{"formula": "the reaction Si3H8* → SiH3SiHSiH3* + H* on Ni/Si-terminated NiSi(111) precovered with 1.9 (EtCp) per nm²", "case": "1.54 nm² cell", "xc": "RPBE//rev-vdW-DF2", "reverse activation barrier from the separately adsorbed products [eV]": 1.78, "apparent activation barrier, referenced to the gas-phase reactant [eV]": 0.88}
{"formula": "dissociation of adsorbed N2H4 into 2 adsorbed NH2 on Ru(10-15) with 5.9 preadsorbed C2H5 per nm²", "case": "1.35 nm² surface supercell", "xc": "RPBE//rev-vdW-DF2", "remark": "the layer has a lower arrangement that the search missed; the layer rearranges into a higher form than its reference, and a lower one may exist; the search may have missed a lower arrangement of the layer", "reverse activation barrier from the separately adsorbed products [eV]": 2.63, "coverage-induced shift of the transition-state energy from its clean-surface value, both relative to the gas phase [eV]": 1.83}
{"formula": "the reaction Si3H8* → SiH3SiHSiH3* + H* on Si-terminated TaSi2(10-12) precovered with 3.9 N(CH3)2 per nm²", "case": "1.53 nm² cell", "xc": "r2SCAN+rVV10//rev-vdW-DF2", "remark": "the same calculation in rev-vdW-DF2 missed its lab check on clean surfaces' barriers; the surface itself rearranges; the layer rearranges into a higher form than its reference, and a lower one may exist; an adsorbed state may be short-lived; the saddle has no imaginary mode on a rigid slab; the saddle is mainly another motion than the bond's breaking", "reverse activation barrier from the separately adsorbed products [eV]": 1.58}
{"formula": "SiH3Cl* dissociation to SiH3* + Cl* on the (110) face of Si-terminated Mo3Si carrying 3.7 N(CH3)2 per nm²", "case": "1.35 nm² surface supercell", "xc": "rev-vdW-DF2", "remark": "this method missed its lab check on clean surfaces' barriers; the layer rearranges into a higher form than its reference, and a lower one may exist; the search may have missed a lower arrangement of the layer", "reverse activation barrier from the separately adsorbed products [eV]": 0.16, "apparent activation barrier, referenced to the gas-phase reactant [eV]": -0.83, "coverage-induced shift of the transition-state energy from its clean-surface value, both relative to the gas phase [eV]": 0.53}
{"formula": "H2* → 2 H* on Si-terminated tetragonal WSi2(112) with 8.0 Cl atoms per nm² preadsorbed", "case": "1.24 nm² surface supercell", "xc": "rev-vdW-DF2", "remark": "this method missed its lab check on clean surfaces' barriers; the surface itself rearranges; the layer rearranges into a lower form than its reference; the layer has a lower arrangement that the search missed; may include a further rebuilding of the surface; the products may have a lower form, or attract; the saddle is mainly another motion than the bond's breaking", "reverse activation barrier from the separately adsorbed products [eV]": 0.38}
{"formula": "Si2H6* → SiH3SiH2* + H* on acac-precovered Mo(110) (2.3 acac/nm²)", "case": "1.75 nm² cell, acac: acetylacetonate", "xc": "RPBE//rev-vdW-DF2", "remark": "an adsorbed state may be short-lived; the layer has a lower arrangement that the search missed; further bonds break past the saddle", "reverse activation barrier from the separately adsorbed products [eV]": 1.29}
{"formula": "SiH2Cl2* → SiHCl2* + H* on the Ni-terminated (100) surface of δ-Ni2Si (b < a < c setting) with 5.7 CO/nm² preadsorbed", "case": "1.05 nm² surface supercell", "xc": "rev-vdW-DF2", "remark": "this method missed its lab check on clean surfaces' barriers; the layer rearranges into a higher form than its reference, and a lower one may exist", "reverse activation barrier from the separately adsorbed products [eV]": 0.08, "apparent activation barrier, referenced to the gas-phase reactant [eV]": -1.25, "coverage-induced shift of the transition-state energy from its clean-surface value, both relative to the gas phase [eV]": 0.54}
{"formula": "SiH2Cl2* dissociation to SiH2Cl* + Cl* on the (111) face of Si-terminated NiSi2 carrying 1.7 PF3 per nm²", "case": "1.15 nm² surface supercell", "xc": "RPBE//rev-vdW-DF2", "remark": "an adsorbed state may be short-lived; only an estimate, as no saddle converged", "reverse activation barrier from the separately adsorbed products [eV]": 1.72}